Calculated properties

[vdW-DF-C09] tetragonal TaIrZn2(100) surface [I-4m2], 8.3 Å thick film (remark: doubtful: it includes the strain energy of another functional's geometry): surface energy σ = 2.76 J m⁻²
[HSE06] HfZrAsP [P-3m1], (11-20) surface, 9.2 Å film: theoretical band gap = 0.00 eV
[HSE06] tetragonal Co4Ni5(100) surface [I4/mmm], 7.4 Å thick film: magnetization M = 1.34 Bohr magnetons per atom
[SevenNet-0 (machine-learned potential)] D022 NbAl3 [I4/mmm], (100) surface, 7.6 Å film: surface energy σ = 1.51 J m⁻²
[HISS+SOC] tetragonal LaInO(100) surface [P4/nmm], 6.1 Å thick film (remark: doubtful): work function φ = 2.87 eV
[GGA-PBEsol] tetragonal Y5PdIn4(110) surface [P4/mmm], 7.4 Å thick film: DOS within ~0.2 eV of EF = 0.968 states/eV per atom
[vdW-DF-cx] monoclinic PtTa2S6 [C2/m], bromine replacing sulfur (BrS) (site 2 of 3), substitution level 1/18 (remark: doubtful: it includes the strain energy of another functional's geometry): substitutional energy = 0.48 eV
[PBEsol+DMFT] tetragonal MnCo2PdNi4 [P-4m2]: maximum long-time d-shell magnetic moment in the paramagnetic phase = 3.218 Bohr magnetons, maximum instantaneous local moment of a d shell = 3.468 Bohr magnetons
[r²SCAN] monoclinic MgGaAs(001) surface [C2], 15.0 Å thick film (remark: doubtful: the cell's symmetry or starting geometry may have kept it from a lower structure): DOS within ~0.2 eV of EF = 0.048 states/eV per atom
[r2SCAN+D3(BJ)] trigonal ordered Hf0.4Zr0.4Ti0.2Se2 [P3m1], neutral antisite titanium on the hafnium sublattice (TiHf) (site 1 of 2), relative to the pure elements, supercell of 45 atoms: defect formation enthalpy ΔHf = 0.89 eV
[r²SCAN] hexagonal Ti7Co3 [P63mc], neutral vacancy on the titanium sublattice (VTi) (site 2 of 3), 40-site supercell: DOS within ~0.4 eV of EF = 1.154 states/eV per atom
[PET-OMAD-S (machine-learned potential)] tetragonal TiPd7(100) surface [I4/mmm], 9.7 Å thick film: surface energy σ = 1.90 J m⁻²